Calculated properties

Within HSE06+D3(BJ), InSiS3 (space group P-31m) is found to have a mh* (harmonic average over directions) of 1.230 mₑ, a VRH shear modulus G of 23.68 GPa, a polycrystalline Young's modulus (Hill) of 59.74 GPa, a c11 of 137.2 GPa, a c12 of 40.83 GPa and a c13 of 11.02 GPa.
Within r2SCAN, CdZnSnO4 (space group Imma) (remark: doubtful) is found to have a mh* (harmonic average over directions) of 2.003 mₑ.
Within PBEsol, NaMgAsO4 (space group I-4) (remark: doubtful) is found to have a mh* (harmonic average over directions) of 7.211 mₑ.
Within PBEsol, Na3BiSb2Te6 (space group C2/m) (remark: doubtful: it relaxed to a cell whose proportions differ from the given one's by over 8%) is found to have a mh* (harmonic average over directions) of 0.483 mₑ, a VRH shear modulus G of 17.28 GPa, a polycrystalline Young's modulus (Hill) of 43.63 GPa, a maximum zone-centre vibrational frequency of the computational cell of 157.4 cm⁻¹, an energy relative to the composition-weighted average of NaBiTe2 and NaSbTe2 in their R-3m forms of 0.614 meV/atom and a VRH Poisson's ratio of 0.262.
InGaS2 (space group R3m) was studied in HLE17, where its mh* (harmonic average over directions) equals 0.511 mₑ.
Within WC, NaAsSe2 (space group R-3m) (remark: doubtful) is found to have a mh* (harmonic average over directions) of 0.564 mₑ.
Within r2SCAN, In2Al5P7 (space group I-4m2) is found to have a mh* (harmonic average over directions) of 0.355 mₑ.
Cd5SSe3Te (space group R3m) was studied in r²SCAN+rVV10, where its mh* (harmonic average over directions) equals 0.280 mₑ.
MgZnSnO4 (space group Imma) was studied in WC (remark: doubtful), where its mh* (harmonic average over directions) equals 1.506 mₑ.
Within r2SCAN, Sc3InAlN5 (space group R3m) is found to have a mh* (harmonic average over directions) of 0.661 mₑ.
Within r2SCAN, Na2CdZn3AlGaS8 (space group P1) is found to have a mh* (harmonic average over directions) of 0.689 mₑ, a VRH shear modulus G of 20.60 GPa, a polycrystalline Young's modulus (Hill) of 55.31 GPa, a VRH Poisson's ratio of 0.343 and a longitudinal sound speed in the polycrystalline material of 5.078 km s⁻¹.
Within r2SCAN, Rb2GeCl5Br (space group I4mm) (remark: doubtful) is found to have a mh* (harmonic average over directions) of 1.337 mₑ.